{"compound": "SrScGe", "space_group": "P4/nmm", "method": "r2SCAN", "Sr-site Vzz [×10²¹ V/m²]": -1.32, "η of the EFG at Sr": 0.00, "Sr NQCC (absolute value) [MHz]": 9.74, "highest-frequency Sr NQR line [MHz]": 1.62, "Sc-site Vzz [×10²¹ V/m²]": 0.95, "η of the EFG at Sc": 0.00}
{"compound": "Ba2LaMnTe5 (barium lanthanum manganese telluride)", "space_group": "Cmc2_1, no. 36", "method": "r2SCAN+rVV10", "E above hull [meV/atom]": 73, "crystal binding energy relative to isolated atoms [eV per atom]": 4.29, "D_calc [g/cm3]": 5.61, "E_form (SOC) [eV per atom]": -1.548}
{"compound": "Cs2F7Np2O4P", "space_group": "P2_1/c, no. 14", "method": "r2SCAN shifted to the HSE06 gap", "energy at which direct absorption first reaches 1 per micrometre [eV]": 3.54, "computed onset energy in excess of the band gap Eg [eV]": 0.07, "energy at which direct absorption first reaches 10 per micrometre [eV]": 5.68, "absorption coefficient at 589 nm from direct transitions [per μm]": 0.00, "theoretical maximum power conversion efficiency of a 0.5 μm thick solar cell from direct absorption [%]": 0.9}
{"compound": "Co-Ir-Ga compound CoIrGa2", "space_group": "Fm-3m, no. 225", "method": "r2SCAN", "mean Bader atomic volume of cobalt [Å^3]": 11.4, "mean Bader atomic volume of iridium [Å^3]": 19.4, "mean Bader atomic volume of gallium [Å^3]": 10.7}
{"compound": "Mn-Ru-Pt compound Mn6RuPt", "space_group": "P4/mmm, no. 123", "method": "r2SCAN", "remark": "metallic, and in good metals electrons carry most of the heat", "Pugh's ratio B/G": 1.61, "longitudinal elastic wave velocity (vl) [km/s]": 5.03, "transverse sound velocity [km/s]": 2.93, "mean sound speed [km/s]": 3.25, "Debye temperature [K]": 401, "minimal lattice thermal conductivity (k_min) [W m⁻¹ K⁻¹]": 1.0}
{"compound": "Cs2RbNpBr6 (cesium rubidium neptunium bromide)", "space_group": "P2_1/c, no. 14", "method": "r2SCAN+U", "energy separation between the spin-up and spin-down valence band maxima [eV]": 1.64, "opposite-spin conduction band edge above the CBM [eV]": 0.77}
{"compound": "CSiV3", "space_group": "Cmcm, no. 63", "method": "r2SCAN", "absorptive part of the interband relative permittivity at 0.5 eV": 66, "absorptive part of the interband relative permittivity at 0.75 eV": 56, "absorptive part of the interband relative permittivity at 1 eV": 41, "absorptive part of the interband relative permittivity at 1.25 eV": 38, "absorptive part of the interband relative permittivity at 1.5 eV": 30, "absorptive part of the interband relative permittivity at 2 eV": 21}
{"compound": "YAg(IO3)4", "space_group": "Cc", "method": "r2SCAN+rVV10", "volume [Å³/atom]": 14.9}
{"compound": "La-Cu-Ga compound LaCu2Ga2", "space_group": "I4/mmm, no. 139", "method": "r2SCAN", "La-site Vzz [×10²¹ V/m²]": 7.35, "η of the EFG at La": 0.00, "La NQCC (absolute value) [MHz]": 36.6, "highest-frequency La NQR line [MHz]": 7.85, "Cu-site Vzz [×10²¹ V/m²]": -1.23, "η of the EFG at Cu": 0.00}
{"compound": "Fe14ZnGe (iron zinc germanide)", "space_group": "Cmmm, no. 65", "method": "r2SCAN", "density of electronic states at εF [per eV per atom]": 0.47}
{"compound": "Y-Mg-Zn-Al compound Y4MgZn2Al", "space_group": "R-3m, no. 166", "method": "r2SCAN", "bulk modulus B0 [GPa]": 58}
{"compound": "BaCuLaSTe2", "space_group": "Cmcm, no. 63", "method": "r2SCAN+rVV10", "D_calc [g/cm3]": 5.89}
{"compound": "Ga23O27N5", "space_group": "P1", "method": "r2SCAN", "computed lowest direct bandgap [eV]": 1.46}
{"compound": "C14H7Cl2FN2O3", "space_group": "P-1, no. 2", "method": "r2SCAN+rVV10", "valence-band separation Ev1 − Ev2 [eV]": 0.01}
{"compound": "LiBaYCl6", "space_group": "P-31c", "method": "r2SCAN+SOC", "valence-band spin-splitting energy [meV]": 0.00, "valence-band spin-splitting constant [eV Å]": 0.00, "spin-orbit-induced spin splitting in the conduction band [meV]": 0.00, "conduction-band spin-splitting constant α [eV Å]": 0.00}
{"compound": "Sr2MgZrS5 (strontium magnesium zirconium sulfide)", "space_group": "Cmc2_1, no. 36", "method": "r2SCAN", "E above hull [meV/atom]": 36, "crystal binding energy relative to isolated atoms [eV per atom]": 4.91, "D_calc [g/cm3]": 3.51}
{"compound": "Yb-Fe-Al compound Yb2FeAl3", "space_group": "R-3m, no. 166", "method": "r2SCAN", "computed energy band gap [eV]": 0.00}
{"compound": "Co-Pt compound CoPt3", "space_group": "P4/mmm, no. 123", "method": "r2SCAN", "real part of the relative permittivity at 633 nm": -16, "imaginary dielectric function ε2(633 nm)": 24}
{"compound": "La-Co-Zn compound La6CoZn2", "space_group": "P-62m, no. 189", "method": "r2SCAN", "Zn NQCC (absolute value) [MHz]": 10.8, "highest-frequency Zn NQR line [MHz]": 3.24}
{"compound": "MgPtGa6", "space_group": "C2/m", "method": "r2SCAN", "free-carrier plasma frequency [eV]": 5.89, "rms electron group velocity at EF [×10⁵ m/s]": 8.63, "ρ0λ product [×10⁻¹⁶ Ω m²]": 12.9, "lowest plasma frequency ωp [eV]": 5.48, "highest plasma frequency ωp in any direction [eV]": 6.48, "resistivity scaling figure of merit ρλ for the best axis [×10⁻¹⁶ Ω m²]": 10.7}
{"compound": "YCu9Si2 (yttrium copper silicide)", "space_group": "I4_1/amd, no. 141", "method": "r2SCAN", "Y 4d orbital occupancy per atom": 2.2, "Y 4d-band center vs. EF (occupied states) [eV]": -2.47, "Cu 3d orbital occupancy per atom": 9.7, "Cu 3d-band center vs. EF (occupied states) [eV]": -3.33, "Si 3p orbital occupancy per atom": 3.5, "Si 3p-band center vs. EF (occupied states) [eV]": -4.16}
{"compound": "Zr-Sn compound Zr8Sn", "space_group": "I4/mmm, no. 139", "method": "r2SCAN", "absorptive part of the interband relative permittivity at 3 eV": 17, "absorptive part of the interband relative permittivity at 5 eV": 7.5}
{"compound": "Ga3O3N", "space_group": "P-6", "method": "r2SCAN", "linear pressure coefficient of Eg [meV/GPa]": 38.6, "computed dE_g/d ln V [eV]": -5.73, "computed V(∂Eg^dir/∂V) [eV]": -5.73, "modulus of hydrostatic compression [GPa]": 149}
{"compound": "PbSnGeCl6", "space_group": "P42nm", "method": "r2SCAN+rVV10", "computed energy band gap [eV]": 2.45}